(101) face of α-cristobalite (SiO₂) bearing 4.9 single silanols (≡Si–OH) per square nanometre, reaction O-SiH2(NEt2)* + NH2 → O-SiH(NEt2)* + NH3 (hydrogen abstraction by a radical; following O-H* + SiH2(NEt2)2 → O-SiH2(NEt2)* + HNEt2; the grafted Si is bonded to one O of the surface), lateral cell size 1.63 nm² by HSE06-D3(BJ)//r2SCAN+rVV10 with a ωB97M-V cluster correction (remark: not checked against measurements; depends by tenths of an eV on whether the radical is hydrogen-bonded; depends on whether the radical takes a hydrogen bond) → activation barrier (from the adsorbed state) 0.25 eV, transition-state energy (relative to the separated reactants) -0.14 eV, reverse barrier (from the adsorbed products) 1.09 eV, overall barrier (largest rise from any state to a later one, desorption included) 0.53 eV
clean silicon (001) 2×1 surface with SB steps of the rebonded type, reaction SiHCl3(g) → SiCl3* + H* (dissociative adsorption) at the two atoms of the upper terrace's last dimer (bare Si and bare Si), lateral cell area of 4.73 nm² by rev-vdW-DF2//r2SCAN+rVV10 (remark: r2SCAN+rVV10 missed its lab check on barriers; the steps were kept buckled, though a level form with spins is lower in some methods) → activation barrier (from the adsorbed state) 0.49 eV, transition-state energy (relative to the separated reactants) 0.04 eV, reverse barrier 2.20 eV, overall barrier (largest rise from any state to a later one) 0.49 eV